Calculated properties

With DFT-r2SCAN, we obtain for Pd6Ag3Sb [P21/m] a density of 11.07 g/cm³, an energy above competing phases of 18 meV/atom, a cohesive energy of 3.78 eV/atom and a states at Fermi level of 0.32 per eV per atom.
With rev-vdW-DF2, we obtain for InAsS [Pnma] a density of 4.92 g/cm³ and an energy above competing phases of 37 meV/atom.
Calculations on gamma-LiFeO2 [I41/amd] with DFT-r2SCAN yield a density of 4.43 g/cm³, an energy above competing phases of 24 meV/atom and a cohesive energy of 4.89 eV/atom. Measurements on LiFeO2 (cubic, Fm-3m) find a density of 4.368 g/cm³ (single crystal).
Calculations on CaSc4O6 [Cmcm] with DFT-r2SCAN yield a density of 4.11 g/cm³, an energy above competing phases of 50 meV/atom, a cohesive energy of 6.67 eV/atom and a states at Fermi level of 0.32 per eV per atom.